1. the reaction SiCl2CH3* → CH3* + SiCl2* on Ru/Si-terminated CsCl-type RuSi(110): RPBE//rev-vdW-DF2 activation energy from the adsorbed reactant 1.21 eV